Simulation summary

first transition state in the aqueous cleavage of the Ge-N bond of Ge(OH)3-NHGe(OH)3 (a cluster model of the oxidised surface of a nitride of Ge) by HF2⁻, 3 further explicit waters, etchant at 1 mol/L, associative path; at this point: Ge-F forms by ωB97M-V/SMD//B3LYP-D4 → WBI(Ge–N_leaving) 0.83, q_IAO(central Ge) 1.72 e, intrinsic atomic orbital (IAO) charge of the departing nitrogen -1.09 e, Wiberg bond index (WBI) for the incipient Ge–F bond 0.14
third intermediate in the aqueous cleavage of the Ge-N bond of Ge(OH)3-NH2 (a cluster model of the oxidised surface of a nitride of Ge) by F⁻, 3 further explicit waters, etchant at 1 mol/L, associative path; at this point: adduct by ωB97M-V/SMD//B3LYP-D4 → WBI(Ge–N_leaving) 0.40, q_IAO(central Ge) 1.69 e, intrinsic atomic orbital (IAO) charge of the departing nitrogen -0.75 e, Wiberg bond index (WBI) for the new Ge-F bond 0.46
first intermediate in the aqueous cleavage of the Ge-N bond of Ge(OH)3-NH2 (a cluster model of the oxidised surface of a nitride of Ge) by F⁻, 3 further explicit waters, etchant at 1 mol/L, associative path; at this point: adduct by ωB97M-V/SMD//B3LYP-D4 → WBI(Ge–N_leaving) 0.77, q_IAO(central Ge) 1.70 e, intrinsic atomic orbital (IAO) charge of the departing nitrogen -0.95 e, Wiberg bond index (WBI) for the new Ge-F bond 0.39
the intermediate in the aqueous cleavage of the Ge-N bond of Ge(OH)3-NH2 (a cluster model of the oxidised surface of a nitride of Ge) by HCl, 3 further explicit waters, etchant at 1 mol/L, its parts already together, associative path; at this point: adduct by ωB97M-V/SMD//B3LYP-D4 → WBI(Ge–N_leaving) 0.50, q_IAO(central Ge) 1.60 e, intrinsic atomic orbital (IAO) charge of the departing nitrogen -0.75 e, Wiberg bond index (WBI) for the new Ge-Cl bond 0.58
the fourth transition state in the aqueous cleavage of the Ge-N bond of Ge(OH)3-NH2 (a cluster model of the oxidised surface of a nitride of Ge) by H2O2 (keeping its O-O bond), 3 further explicit waters, etchant at 1 mol/L, associative path; at this point: Ge-O breaks by ωB97M-V/SMD//B3LYP-D4 → WBI(Ge–N_leaving) 0.47, q_IAO(central Ge) 1.67 e, intrinsic atomic orbital (IAO) charge of the departing nitrogen -0.74 e
the first intermediate in the aqueous cleavage of the Ge-N bond of Ge(OH)3-NH2 (a cluster model of the oxidised surface of a nitride of Ge) by OH⁻, 3 further explicit waters, etchant at 1 mol/L, associative path; at this point: adduct by ωB97M-V/SMD//B3LYP-D4 → WBI(Ge–N_leaving) 0.76, q_IAO(central Ge) 1.66 e, intrinsic atomic orbital (IAO) charge of the departing nitrogen -0.96 e
fourth transition state in the aqueous cleavage of the Ge-N bond of Ge(OH)3-NHGeH3 (a cluster model of germanium oxynitride) by OH⁻, 3 further explicit waters, etchant at 1 mol/L, associative path; at this point: Ge-N breaks by ωB97M-V/SMD//B3LYP-D4 → WBI(Ge–N_leaving) 0.23, q_IAO(central Ge) 1.66 e, intrinsic atomic orbital (IAO) charge of the departing nitrogen -0.90 e
second transition state in the aqueous cleavage of the Ge-N bond of Ge(OH)3-NHGeH3 (a cluster model of germanium oxynitride) by OH⁻, 3 further explicit waters, etchant at 1 mol/L, associative path; at this point: H transfer by ωB97M-V/SMD//B3LYP-D4 → WBI(Ge–N_leaving) 0.62, q_IAO(central Ge) 1.67 e, intrinsic atomic orbital (IAO) charge of the departing nitrogen -0.92 e
the first transition state in the aqueous cleavage of the Ge-N bond of Ge(OH)3-NHGeH3 (a cluster model of germanium oxynitride) by OH⁻, 3 further explicit waters, etchant at 1 mol/L, associative path; at this point: Ge-O forms and H transfer by ωB97M-V/SMD//B3LYP-D4 → WBI(Ge–N_leaving) 0.78, q_IAO(central Ge) 1.66 e, intrinsic atomic orbital (IAO) charge of the departing nitrogen -1.06 e, Wiberg bond index (WBI) for the incipient Ge–O bond 0.28
third transition state in the aqueous cleavage of the Ge-N bond of Ge(OH)3-NHGe(OH)3 (a cluster model of the oxidised surface of a nitride of Ge) by OH⁻, 3 further explicit waters, etchant at 1 mol/L, associative path; at this point: H transfer by ωB97M-V/SMD//B3LYP-D4 → WBI(Ge–N_leaving) 0.33, q_IAO(central Ge) 1.66 e, intrinsic atomic orbital (IAO) charge of the departing nitrogen -0.91 e